According to r2SCAN+rVV10, a Si atom (in Cl3Si; bonded to 3 Cl, and to Si of the surface) of the adsorbed product of the step SiCl3* → SiCl2* + Cl* (earlier: Si2Cl6 dissociates at its bond to SiCl3; SiCl3 = trichlorosilyl) on bare β-Si3N4 (0001) surface (surface coverage 0.67 nm⁻²) (remark: the surface is metastable, as it has a lower form; the product may have lower forms) has a shortest Si-Cl bond distance of 2.03 Å, a longest Si-Cl bond distance of 2.09 Å, a Si–Si_surf bond length of 2.37 Å and a height z (z = 0 at the top heavy atom of the adsorbate-free surface) of 1.8 Å.